formula  space group  case  theory  remark  result
Mg2CoCu3O6 (magnesium cobalt copper oxide)  Pm, no. 6  -  PET-OMat-S (machine-learned potential)  -  volume per atom 10 Å³/atom
hexagonal tungsten disilicide  -  -  SOGGA  -  calculated energy of the lowest unoccupied state relative to the highest occupied state 0.000 eV
h-tungsten trioxide  P6_3/mcm, no. 193  point defect P_O (next to 1 W), 1 in 18  r2SCAN  -  energy of substitution 5.7 eV
Ga2SiS  I-42d, no. 122  point defect Ge_Ga, 1 in 20  vdW-DF2  -  net μ_spin per cell 0.923 μ_B; maximum atom-resolved spin moment 0.172 μ_B
Sr3Ca3V4O14 (strontium calcium vanadium oxide)  Cmmm, no. 65  -  BEEF-vdW  doubtful: it includes the strain energy of another functional's geometry  formation energy per atom -2.8 eV per atom
Li2PbMnCl6 (lithium lead manganese chloride)  R-3, no. 148  -  BEEF-vdW  -  formation energy per atom -1.6 eV per atom
Mo-Ga compound MoGa5  C2/c, no. 15  point defect Zn_Ga (10-fold site), 1 in 30  PBEsol  -  average DOS within approximately ±0.4 eV of the Fermi level 0.256 states/eV per atom
GeSi3C3Sn  Amm2, no. 38  -  optPBE-vdW  -  calculated electronic band gap 0.0 eV